{"formula": "Lu₅Pt₃", "sg": "P6₃/mcm", "xc": "r2SCAN", "average volume per atom [Å3/atom]": 22.1}
{"formula": "Ca2Ni9ZnH", "sg": "Cmm2", "xc": "r2SCAN", "average volume per atom [Å3/atom]": 12.8}
{"formula": "RbMn₂Be₂As₃", "sg": "P4mm", "xc": "r2SCAN+rVV10", "crystal density [g cm⁻³]": 4.57, "cohesive energy [eV per atom]": 3.51}
{"formula": "GdCo₂Be₃", "sg": "P6/mmm", "xc": "r2SCAN", "net spin moment [μB per atom]": 0.00}
{"formula": "TaO", "sg": "Pm-3m", "case": "no spin", "xc": "PBE", "crystal density [g cm⁻³]": 12.93, "cohesive energy [eV per atom]": 7.59, "N(E_F) [per eV per atom]": 0.31}
{"formula": "Pr₃MgBi₅", "sg": "P6₃/mcm", "case": "compare: mixture", "xc": "PBEsol", "remark": "4f levels left out", "V_PBEsol [Å3/atom]": 29.00, "E_form at the PBEsol level [eV per atom]": -0.705}
{"formula": "NaCoF₄", "sg": "Fdd2", "xc": "r2SCAN+U", "crystal density [g cm⁻³]": 3.58}
{"formula": "Pb5O4S", "sg": "Pmmn", "xc": "r2SCAN+rVV10", "O p character of the valence band edge [%]": 38}